| compound | system | functional | remark | infrared intensity (per cell, field normal to the surface) [km/mol] |
|---|---|---|---|---|
| SiO2(101) (α-cristobalite, 4.9 single silanols/nm²) | band of the bend of OH bonded to Si (mixed with the Si-O stretch of OH bonded to Si; the lower in wavenumber of 2 such; 3 modes per cell) at the reacting site before the step O-MoOCl3* + H → O-MoOCl2* + HCl (earlier: MoOCl4 binds at O-H and loses Cl as HCl), 1.6 nm² per periodic cell | rev-vdW-DF2 | not checked against measurements | 92 |